First-principles data

Calculations on BiMnO3 in C2/c with HSE06 yield a Mn spin moment of 3.35 μB. Measurements on BiMnO3 (monoclinic perovskite, C2) find an ordered moment of 3.2 μB (for Mn, 20 K, neutron powder diffraction).